crystal & space group & case & functional & remark & γ$_{surf}$ [J m-2] \\
\hline
TaTiAl8 & P2/m & (110) surface, 5.1 Å film & r2SCAN & doubtful: it includes the strain energy of another functional's geometry & 1.3 \\
W$_2$CSi(11$\bar{2}$0) slab & P$\bar{6}$m2 & t$_{film}$ = 10.4 Å & PET-MAD-S 1.6 (machine-learned potential) & - & 3.1 \\